Calculated properties

* a-InGaZnO4, In atom (neighbours O at 2.05, 2.07, 2.25, 2.41 and 2.53 Å; nearest metal In at 3.34 Å; 1.97 Å from the defect) at an O vacancy (charge +1; the missing O was bonded to 2 In and 1 Ga; nearest metals In at 1.9 Å, In at 2.0 Å, Ga at 2.6 Å, Ga at 2.7 Å and In at 3.5 Å): r²SCAN (remark: not checked against measurements; a learned potential made the glass; this method's Ga and In couplings were 30 to 70% too small in two measured radicals; the isotropic part lacks core polarization) ¹¹⁵In Fermi contact hyperfine coupling 1684 MHz, smallest-magnitude eigenvalue of the In-115 hyperfine matrix 1626 MHz, ¹¹⁵In hyperfine coupling tensor principal component (intermediate in magnitude) 1631 MHz, ¹¹⁵In A-tensor principal value (largest by absolute value) 1794 MHz
* amorphous In-Ga-Zn oxide (In:Ga:Zn = 1:1:2), In atom (neighbours O at 2.10, 2.13, 2.15, 2.16 and 2.18 Å; nearest metal Ga at 2.99 Å; 3.16 Å from the defect) at interstitial H (charge 0; as H on metal; nearest metals Zn at 1.7 Å, Zn at 1.7 Å, Ga at 2.7 Å, Zn at 3.1 Å and In at 3.2 Å): r²SCAN (remark: a learned potential made the glass; the structure isn't a minimum in HSE06; this method's Ga and In couplings were 30 to 70% too small in two measured radicals; the isotropic part lacks core polarization; this form is never the stable one in HSE06) ¹¹⁵In Fermi contact hyperfine coupling -50.5 MHz, smallest-magnitude eigenvalue of the In-115 hyperfine matrix -49.7 MHz, ¹¹⁵In hyperfine coupling tensor principal component (intermediate in magnitude) -50.5 MHz, ¹¹⁵In A-tensor principal value (largest by absolute value) -51.5 MHz
* amorphous In-Zn-O with In:Zn = 1:1, In atom (neighbours O at 2.07, 2.12, 2.24, 2.29, 2.29 and 2.42 Å; nearest metal Zn at 3.14 Å; 4.12 Å from the defect) at an O vacancy (charge +1; the missing O was bonded to 1 In and 2 Zn; nearest metals Zn at 1.8 Å, In at 2.0 Å, Zn at 2.3 Å, Zn at 3.4 Å and Zn at 3.5 Å): r²SCAN (remark: not checked against measurements; a learned potential made the glass; this method's Ga and In couplings were 30 to 70% too small in two measured radicals; the isotropic part lacks core polarization; this form is never the stable one in HSE06) ¹¹⁵In Fermi contact hyperfine coupling 25.9 MHz, smallest-magnitude eigenvalue of the In-115 hyperfine matrix 24.2 MHz, ¹¹⁵In hyperfine coupling tensor principal component (intermediate in magnitude) 24.2 MHz, ¹¹⁵In A-tensor principal value (largest by absolute value) 29.4 MHz
* amorphous In-Ga-O with In:Ga = 1:1, In atom (neighbours O at 2.08, 2.16, 2.21, 2.21, 2.26 and 2.32 Å; nearest metal Ga at 3.14 Å; 4.16 Å from the defect) at an O vacancy (charge +1; the missing O was bonded to 2 In and 1 Ga; nearest metals In at 2.1 Å, In at 2.3 Å, Ga at 3.3 Å, In at 3.4 Å and In at 3.6 Å): HSE06 on r2SCAN geometries (remark: not checked against measurements; a learned potential made the glass; it may ionize in a larger cell; this method's Ga and In couplings were 30 to 70% too small in two measured radicals; the isotropic part lacks core polarization; this form is never the stable one in HSE06) ¹¹⁵In Fermi contact hyperfine coupling 156 MHz, smallest-magnitude eigenvalue of the In-115 hyperfine matrix 154 MHz, ¹¹⁵In hyperfine coupling tensor principal component (intermediate in magnitude) 155 MHz, ¹¹⁵In A-tensor principal value (largest by absolute value) 159 MHz
* amorphous In-Ga-Zn oxide (In:Ga:Zn = 1:3:2), In atom (neighbours O at 2.04, 2.17, 2.25 and 2.40 Å; nearest metal Zn at 3.09 Å; 1.6 Å from the defect) with the most spin in its sphere at an O vacancy (charge +1; the missing O was bonded to 2 In and 1 Ga; nearest metals In at 1.6 Å, In at 2.3 Å, Ga at 2.8 Å, Zn at 3.3 Å and Ga at 3.4 Å): LAK on r2SCAN geometries (remark: not checked against measurements; a learned potential made the glass; the isotropic part lacks core polarization; this form is never the stable one in HSE06) ¹¹⁵In Fermi contact hyperfine coupling 4311 MHz, smallest-magnitude eigenvalue of the In-115 hyperfine matrix 4212 MHz, ¹¹⁵In hyperfine coupling tensor principal component (intermediate in magnitude) 4216 MHz, ¹¹⁵In A-tensor principal value (largest by absolute value) 4506 MHz